Li8CrS6 in P63cm by r2SCAN meta-GGA => mean electron mass 10.00 m_e
ZrNa₂KF₈ in #10 by r2SCAN meta-GGA => mean electron mass 32.00 m_e
RaAlBO₃F₂ in #176 by r2SCAN meta-GGA => mean electron mass 0.42 m_e
MnC₄N₆ in #136 by r2SCAN meta-GGA => mean electron mass 3.60 m_e
Sn₂Ba₃As₄ in #15 by r2SCAN+rVV10 => mean electron mass 0.46 m_e
Zn₄BiKO₇ in #186 by r2SCAN meta-GGA => mean electron mass 0.12 m_e
α-UO₄H₂ by r2SCAN+rVV10 => mean electron mass 4.40 m_e
Al₃NpB₄O₁₂ in #5 by r2SCAN meta-GGA => mean electron mass 28.00 m_e
HoTbNCl₃ in #12 by r2SCAN+rVV10 => mean electron mass 1.50 m_e
γ-Y₂Si₂O₇ by r2SCAN meta-GGA => mean electron mass 0.56 m_e
IrTaSi in #216 by r2SCAN meta-GGA => mean electron mass 0.28 m_e
YSrCsCl₆ in #149 by r2SCAN+rVV10 => mean electron mass 5.40 m_e
SnAg₂SiS₄ in #31 by r2SCAN meta-GGA => mean electron mass 0.67 m_e
Tl₂SeBr₂Cl₄ in #139 by r2SCAN+rVV10 => mean electron mass 0.48 m_e
C₄H₁₀N₁₆O₈ in #2 by r2SCAN+rVV10 => mean electron mass 7.00 m_e
CuCrTaO6 in P42nm by r2SCAN+U => mean electron mass 0.73 m_e
ZrInHgI₆ in #149 by r2SCAN+rVV10 => mean electron mass 4.50 m_e
C20H23N3O7 in P1 by r2SCAN+rVV10 => mean electron mass 5.80 m_e
CrSr₃N₄ in #62 by r2SCAN meta-GGA => mean electron mass 1.70 m_e
PaKCs₂S₄ in #10 by r2SCAN+rVV10 => mean electron mass 6.80 m_e
TiMg₄N₄ in #2 by r2SCAN meta-GGA => mean electron mass 0.49 m_e
Tl₂Rb₂PoO₆ in #12 by r2SCAN meta-GGA => mean electron mass 2.10 m_e
Na4WO5 in P-1 by r2SCAN meta-GGA => mean electron mass 4.50 m_e
MoWMg₂N₄ in #187 by r2SCAN meta-GGA => mean electron mass 0.64 m_e
C13H24OS2 in P21 by r2SCAN+rVV10 => mean electron mass 3.20 m_e
β-TeO2 in Pbca by r2SCAN+rVV10 => mean electron mass 0.87 m_e
C₂₅H₂₀N₂O₈ in #1 by r2SCAN+rVV10 => mean electron mass 8.30 m_e
C₁₄H₁₅FO₃S in #2 by r2SCAN+rVV10 => mean electron mass 22.00 m_e
CrP₂O₇ in #2 by r2SCAN+U => mean electron mass 4.40 m_e
AlYSe₃ in #6 by r2SCAN+rVV10 => mean electron mass 0.54 m_e
FeBAs₂O₆ in #15 by r2SCAN+U+rVV10 => mean electron mass 19.00 m_e
B2 BaSe by r2SCAN+rVV10 => mean electron mass 0.42 m_e